Calculated properties

Task: estimate the HSE06 on r2SCAN+rVV10 geometries result for monoclinic P21/c HfO2 with 3.12% cation-site Ba doping and 1.56% of O sites vacant for charge compensation (clamped to the polar phase's (001) plane at +2% biaxial strain, in its own lowest orientation, one quasi-random Hf31BaO63 cell) (remark: not checked against measurements).
Answer: HOMO offset relative to the polar Pca2_1 film, with levels aligned at the anions 0.02 eV and conduction band minimum relative to that of the polar Pca21 film (aligned at the anions) 0.29 eV

Task: estimate the HSE06 on r2SCAN+rVV10 geometries result for antipolar orthorhombic (Pbca) HfO2 (clamped to the polar phase's (001) plane at +2% biaxial strain, in its own lowest orientation) (remark: not checked against measurements).
Answer: HOMO offset relative to the polar Pca2_1 film, with levels aligned at the anions -0.13 eV and conduction band minimum relative to that of the polar Pca21 film (aligned at the anions) -0.29 eV

Q: What does HSE06 on r2SCAN+rVV10 geometries give for tetragonal HfO2:Ce (P42/nmc, Ce at 6.25% of cations) (clamped to the polar phase's (001) plane at +2% biaxial strain, in its own lowest orientation, one quasi-random Hf30Ce2O64 cell) (remark: not checked against measurements; the tetragonal cell is distorted, and is tetragonal only on average)?
A: The HOMO offset relative to the polar Pca2_1 film, with levels aligned at the anions is -0.08 eV and the conduction band minimum relative to that of the polar Pca21 film (aligned at the anions) is 0.22 eV.

Task: estimate the HSE06 on r2SCAN+rVV10 geometries result for polar orthorhombic (Pca21) Hf0.5Zr0.5O2 with Ca on 3.12% of the cation sites and compensating vacancies on 1.56% of the O sites (clamped to the polar phase's (001) plane at +1% biaxial strain, in its own lowest orientation, one quasi-random Zr16Hf15CaO63 cell) (remark: not checked against measurements).
Answer: HOMO offset relative to the polar Pca2_1 film, with levels aligned at the anions -0.01 eV and conduction band minimum relative to that of the polar Pca21 film (aligned at the anions) 0.03 eV

Q: What does HSE06 on r2SCAN+rVV10 geometries give for vacancy-compensated Mg-doped Hf0.5Zr0.5O2 in the antipolar Pbca structure, 3.12% Mg on cation sites, 1.56% V_O on O sites (clamped to the polar phase's (111) plane at +1% biaxial strain, in its own lowest orientation, one quasi-random Zr16Hf15MgO63 cell) (remark: not checked against measurements)?
A: The HOMO offset relative to the polar Pca2_1 film, with levels aligned at the anions is -0.10 eV and the conduction band minimum relative to that of the polar Pca21 film (aligned at the anions) is 0.05 eV.